Calculated properties

[DFT-r2SCAN] CaLa2In3 in P-3m1: modulus of rigidity = 23.2 GPa, elastic modulus = 59.8 GPa, transverse contraction ratio = 0.29, density = 6.06 g/cm3, inverse volume compressibility = 46.8 GPa, universal anisotropy index A^U = 2.6
[DFT-r2SCAN] MgHf2Pd2 in P4/mbm: modulus of rigidity = 43.4 GPa, elastic modulus = 117 GPa, transverse contraction ratio = 0.35, density = 10.4 g/cm3, inverse volume compressibility = 130 GPa, universal anisotropy index A^U = 0.46
[r²SCAN+U] spinel MnGa2O4: modulus of rigidity = 69.5 GPa, elastic modulus = 185 GPa, transverse contraction ratio = 0.33, density = 5.68 g/cm3, inverse volume compressibility = 185 GPa, universal anisotropy index A^U = 0.75
[DFT-r2SCAN] NaZr2(AsO4)3 in R-3c: modulus of rigidity = 41.1 GPa, elastic modulus = 106 GPa, transverse contraction ratio = 0.29, density = 3.66 g/cm3, inverse volume compressibility = 78.7 GPa, universal anisotropy index A^U = 0.29
[DFT-r2SCAN] Rb3In(IO3)6 in P-1: modulus of rigidity = 19.4 GPa, elastic modulus = 47.7 GPa, transverse contraction ratio = 0.23, density = 4.82 g/cm3, inverse volume compressibility = 28.6 GPa, universal anisotropy index A^U = 0.28
[DFT-r2SCAN] double perovskite LiNd2OsO6: modulus of rigidity = 60.4 GPa, elastic modulus = 156 GPa, transverse contraction ratio = 0.29, density = 7.96 g/cm3, inverse volume compressibility = 122 GPa, universal anisotropy index A^U = 0.50
[DFT-r2SCAN] TiV2Mo3B4 in Amm2: modulus of rigidity = 208 GPa, elastic modulus = 502 GPa, transverse contraction ratio = 0.21, density = 7.41 g/cm3, inverse volume compressibility = 285 GPa, universal anisotropy index A^U = 0.04
[r²SCAN+U] Mg3FeAl12Si4O24(BO3)4 in Pm: modulus of rigidity = 86.2 GPa, elastic modulus = 218 GPa, transverse contraction ratio = 0.26, density = 3.00 g/cm3, inverse volume compressibility = 151 GPa, universal anisotropy index A^U = 0.55
[r²SCAN+rVV10] C15H8Br2N2 in P-1: modulus of rigidity = 3.3 GPa, elastic modulus = 9.0 GPa, transverse contraction ratio = 0.35, density = 1.93 g/cm3, inverse volume compressibility = 9.0 GPa, universal anisotropy index A^U = 3.6
[DFT-r2SCAN] Cu4Au4Ge in I4/mmm: modulus of rigidity = 21.4 GPa, elastic modulus = 61.2 GPa, transverse contraction ratio = 0.43, density = 13.7 g/cm3, inverse volume compressibility = 140 GPa, universal anisotropy index A^U = 0.74
[DFT-r2SCAN] Na2SbF5 in P212121: modulus of rigidity = 12.6 GPa, elastic modulus = 31.6 GPa, transverse contraction ratio = 0.25, density = 3.59 g/cm3, inverse volume compressibility = 20.9 GPa, universal anisotropy index A^U = 0.21; vs measured: density = 3.541 g/cm³ (orthorhombic, X-ray)
[DFT-r2SCAN] Na15Pb4 in I-43d: modulus of rigidity = 8.1 GPa, elastic modulus = 20.6 GPa, transverse contraction ratio = 0.27, density = 3.39 g/cm3, inverse volume compressibility = 14.6 GPa, universal anisotropy index A^U = 0.67